Calculated properties

Calculations on the reaction N-H* + Hf(NMe2)4 → N-Hf(NMe2)3* + HNMe2 (first ligand exchange) on AlN(101̄0) surface terminated by one NH₂ per top-layer Al and one H per top-layer N (0.93 nm² cell) with HSE06-D3(BJ)//r²SCAN+rVV10 (remark: r2SCAN+rVV10 missed its lab check on barriers; a higher saddle may lie on the way; crowded by its periodic images) yield an activation energy with respect to the adsorbed reactant of 0.73 eV, a transition state energy with respect to the isolated reactants of -0.41 eV, a reverse barrier height with respect to the products in their adsorbed state of 0.84 eV and an Ea,overall incl. desorption (largest energy increase from any state to a later one) of 0.73 eV.
With r²SCAN molecular dynamics, we obtain for the recoil ejection of H from the surface of clean W(110) + 28.3 H/nm² (kick along the outward normal to the H atom, which has 1 H-W bond to the surface and is outermost, 0.85 nm² cell at 0 K) (remark: this method missed its lab check on differences between elements' cohesive energies) a recoil energy threshold of 2.50 eV and an Eth(recoil)/E_removal(frozen atoms) of 1.01.